{"formula": "CsKZn2As2 (11-20) surface", "sg": "P-3m1", "case": "thickness t = 8.4 Å", "xc": "r2SCAN meta-GGA", "ionization energy [eV]": 3.57}
{"formula": "CuBiO3 (001) surface", "sg": "P21/c", "case": "thickness t = 16.7 Å", "xc": "HISS", "ionization energy [eV]": 6.72}
{"formula": "SrCaCu2P2 (11-20) surface", "sg": "P-3m1", "case": "thickness t = 8.0 Å", "xc": "DFT (PBEsol)", "ionization energy [eV]": 3.46}
{"formula": "Te2As2S", "sg": "R-3m", "case": "sheet, 3-layer-thick film", "xc": "HSE06+D3", "ionization energy [eV]": 5.04}
{"formula": "Mg2Cd3Se2Te3", "sg": "Imm2", "case": "(100) surface, 4.5 Å film", "xc": "r2SCAN meta-GGA", "ionization energy [eV]": 5.82}
{"formula": "Rb4OBr2 (100) surface", "sg": "I4/mmm", "case": "thickness t = 8.1 Å", "xc": "DFT-LDA", "ionization energy [eV]": 1.94}
{"formula": "Ti2Ru3Sb2", "sg": "R3m", "case": "(11-20) surface, 10.9 Å film", "xc": "r2SCAN meta-GGA", "ionization energy [eV]": 4.07}
{"formula": "MgHgZnS3 (010) surface", "sg": "Imm2", "case": "thickness t = 8.0 Å", "xc": "HSE06 hybrid DFT", "ionization energy [eV]": 6.38}
{"formula": "Ga4AlSb5 (100) surface", "sg": "I-4m2", "case": "thickness t = 8.7 Å", "xc": "HISS", "ionization energy [eV]": 5.21}
{"formula": "Cd2OSe (100) surface", "sg": "Cmc21", "case": "thickness t = 3.7 Å", "xc": "DFT-LDA", "ionization energy [eV]": 5.99}
{"formula": "MgBe2P2", "sg": "P-3m1", "case": "(11-20) surface, 9.1 Å film", "xc": "LAK", "ionization energy [eV]": 5.04}
{"formula": "HgZn4Se2Te3 (11-20) surface", "sg": "R3m", "case": "thickness t = 8.5 Å", "xc": "r2SCAN meta-GGA", "ionization energy [eV]": 5.53}